DFT results

formula, symmetry, system, functional, remark, result
decomposition of surface-bound AlCl3 to surface-bound AlCl2 and Cl on Al-terminated Al3Ta(110) bearing an Cl precoverage of 8.6 per nm², -, slab cell with a surface area of 1.4 nm², rev-vdW-DF2, "this method missed its lab check on clean surfaces' barriers; the layer has a lower arrangement that the search missed; the barrier may be far too high, as the path may not begin at the reactant's lowest pose; the surface itself rearranges; may include a further rebuilding of the surface; no saddle, and the path may rise further", "apparent activation energy along the proposed path, relative to the reactant in the gas phase 1.09 eV"
solid Ca(C5Me5)2(thf)2, -, "molecular crystal, SG C2/c, 4 f.u./primitive cell, hypothetical packing modeled on the Sr analog", r2SCAN-D4//rev-vdW-DF2, the same calculation in rev-vdW-DF2 missed its lab check on differences between like compounds, "sublimation energy at 0 K without ZPE 151.4 kJ/mol; ΔH_subl at 298 K (est., static energy less 2RT) 146.5 kJ/mol; DFT-D4 dispersion term in the electronic sublimation energy 94.9 kJ/mol"
gas-phase protolysis TaH3Cp2 + CH3C(O)OH → TaH2(CH3C(O)O)Cp2 + H2, -, -, r2SCAN-D4//ωB97X-D3(BJ), "the same calculation in ωB97M-V missed its lab check on activation energies; part of the path wasn't followed, so the barrier may be higher", singlet TS enthalpy relative to isolated reactants (T = 298 K) 56.1 kJ/mol
Mn-for-Sc substitution at the CSL interface of Al3Sc(111) and WC-type TaN(0001) (Ta-terminated), -, "one solute atom per 0.87 nm², with TaN strained -1.6% and -1.6% to fit a 1:4 surface-cell match at 0° rotation", RPBE, "the same calculation in r2SCAN missed its lab check; an idealized interface, with no sites tried inside the TaN; the conductor would break within itself first", "Rice-Wang ΔW_sep per solute, solute retained on the cleaved Al3Sc surface (< 0 embrittling) 0.11 eV"
the reaction WCl6* + H* → WCl5* + HCl* on W(110), -, -, RPBE//rev-vdW-DF2, this method puts whole depositions too far uphill, reaction energy with each species adsorbed separately -1.04 eV
clean Ag(111), -, "ordered monolayer of the thiol C7H8S (R-SH → RS* + ½ H2, R = benzyl), packing density 3.97 molecules/nm², 2 per supercell", rev-vdW-DF2, this kind of calculation missed its lab check; without the metal adatoms that real thiolates bind; such changes were mostly too negative, coating-induced work function change -0.63 eV
α-AlF3, R-3c, Ca on Al's site, r2SCAN with HSE06 band edges + a polaron self-interaction correction, this method missed its lab check on levels, ZPL of the conduction-band-to-defect transition (initial charge state 0) 7.46 eV; E_rel (e⁻ capture at q = 0) 2.46 eV; average phonon energy ⟨ħω⟩ for electron trapping at a defect of charge 0 69 meV; lower bound on the Huang–Rhys factor S for electron capture in charge state 0 35.5; classical barrier for nonradiative electron capture in the 0 charge state 2.53 eV; emission linewidth at 300 K for electron capture by the 0 charge state 1.04 eV
baddeleyite (ZrO2), -, "N–N complex (N_O–N_O), charge +1, at a 3-fold site of O, C1 symmetry, atom: the other of the defect's two N, with 1 N and 2 Zr as neighbours", r2SCAN meta-GGA, -, "ωE (stiffest axis, all other atoms clamped) 848 1/cm; ν̃_E (intermediate-stiffness axis, all other atoms fixed) 563 1/cm; single-atom vibrational frequency in the softest direction with all other atoms frozen 325 1/cm"
cubic GaSb, "F-43m, no. 216", "Zn interstitial at the Ga-core 90° Shockley partial dislocation, Burgers vector 1/6⟨112⟩, line along ⟨110⟩, glide plane (111), core structure: glide set, with the double-period reconstruction, one defect per 17.3 Å of line", dielectric-dependent r2SCAN hybrid on r2SCAN geometries, the same calculation in r2SCAN missed its lab check in Si; an electronic state is unsure, "defect–dislocation interaction energy at defect charge q = 0, with attraction counted as positive 0.74 eV"
cubic Y2O3, -, "F substituting for O, net magnetization 0 μB (q = +1), 1 μB (q = 0)", r2SCAN meta-GGA, such energies were too low in their lab check, Franck-Condon photoionization energy for electron release from charge 0 1.69 eV
single N adatom on uncoated MgO(100), -, -, transition-state theory on HSE06//r2SCAN+rVV10 with r2SCAN+rVV10's prefactor, the same calculation in r2SCAN+rVV10 missed its lab check on barriers; assumes that the spin changes freely along the path, Γ_hop per path in the easiest direction at 25 °C 2.1 s⁻¹; Γ_hop per path in the easiest direction at 100 °C 1500 s⁻¹; Γ_hop per path in the easiest direction at 250 °C 2.6e+06 s⁻¹; Γ_hop per path in the easiest direction at 400 °C 1.7e+08 s⁻¹
rutile GeO2, P42/mnm, "Os on Ge's site, charge 0, spin 1, about D2h symmetry, nucleus: Ge with 6 O at 1.86 to 1.91 Å, 3.46 Å from the atom with the most spin, mean of 4 alike", HSE06 hybrid DFT, -, ⁷³Ge NQCC (eQV_zz/h) 17.6 MHz; quadrupole asymmetry parameter 0.59; Voronoi atomic spin population ρ 0.004 electrons; spin-up minus spin-down s occupation in the atom's PAW sphere 0.002 electrons; p-projected spin magnetization within the atom's PAW sphere 0.002 electrons; d contribution to the site's PAW-sphere spin magnetisation 0.001 electrons